DFT results

Crystal; Theory; Remark; Result
single Cu adatom on Ru(0001) with Sn in a quarter of its top layer; RPBE; "not checked against measurements; the added element's arrangement is assumed"; Ed (hopping, easiest direction) 0.515 eV
a single Ru adatom on Cu(100); r2SCAN+rVV10; this method missed its lab check on barriers; "Ed (hopping, easiest direction) 0.730 eV; barrier for replacement of a surface-layer atom by the adatom (exchange process) 0.776 eV"
single Ru adatom on Ta(110) with Al in a quarter of its top layer; GGA-PBEsol; "not checked against measurements; the added element's arrangement is assumed"; "Ed (hopping, easiest direction) 1.140 eV; barrier for replacement of a surface-layer atom by the adatom (exchange process) 1.209 eV"
Au adatom on Ir(111); GGA-PBEsol; the same calculation in r2SCAN+rVV10 missed its lab check on barriers; Ed (hopping, easiest direction) 0.174 eV
single Cu adatom on bare wurtzite ZnO(10-10); GGA-PBEsol; the same calculation in r2SCAN+rVV10 missed its lab check on barriers; "Ed (hopping, easiest direction) 0.279 eV; second-lowest directional hopping barrier for surface diffusion 0.902 eV"
single Ru adatom on W(110) with Ta in a quarter of its top layer; r2SCAN+rVV10; "not checked against measurements; the added element's arrangement is assumed"; Ed (hopping, easiest direction) 1.205 eV
a single Cu adatom on two layers of pseudomorphic Pd on Mo(110); RPBE; "not checked against measurements; the adatom is partly embedded, or the surface buckles under it; probably depends on the cell's size; the added element's arrangement is assumed"; "Ed (hopping, easiest direction) 0.417 eV; barrier for replacement of a surface-layer atom by the adatom (exchange process) 0.972 eV"
single Rh adatom on Rh(111) with 25% of the surface-layer atoms replaced by Cr; r2SCAN+rVV10; "not checked against measurements; the program warned about an electronic state; the added element's arrangement is assumed"; Ed (hopping, easiest direction) 0.209 eV
single Cu adatom on Co(0001) with Ag in a quarter of its top layer; RPBE; "not checked against measurements; the added element's arrangement is assumed"; Ed (hopping, easiest direction) 0.394 eV